Simulation summary

formula & space group & system & functional & remark & result \\
\hline
Rb2PdO2 & Immm & (010) surface, 9.2 Å film & LDA & - & electron affinity (EA) 2.82 eV \\
La4RuAu3 & Pmm2, no. 25 & - & PET-OMAD-S (machine-learned potential) & doubtful: it relaxed to a cell whose proportions differ from the given one's by over 8% & G_VRH 14.06 GPa; E_VRH 39.47 GPa; maximum phonon frequency at Γ (simulation cell) 138.3 cm^-1; VRH Poisson's ratio 0.404; longitudinal sound velocity vl (polycrystalline) 2.936 km s⁻¹; shear sound speed (polycrystalline) 1.179 km s⁻¹ \\